DFT results

CaZn2As2 (space group P4/nmm); WC+SOC; theoretical band-gap energy: 0.00 eV
Ti8Ge (space group I4/mmm), -1% axial strain in the [110] direction; r2SCAN; theoretical band-gap energy: 0.00 eV
Hf3Al5 (space group Pmmm); r2SCAN; theoretical band-gap energy: 0.00 eV
C12H8AgN5O3 (space group C2), at p = 1.5 GPa; HSE06+D3; theoretical band-gap energy: 3.18 eV